Simulation summary

r2SCAN+D3(BJ) gives trigonal Cd4S5TeZn2 (P3m1, no. 156) a K0 of 62 GPa. PET-OMat-S (machine-learned potential) predicts that tetragonal Al2GaInN4 (P-42m, no. 111) (+0.8% strain applied along the [001] axis) has an E(ε) − E(0) of 0.410 meV atom⁻¹ and a stress along the uniaxial loading direction (positive for tension) of 1.323 GPa.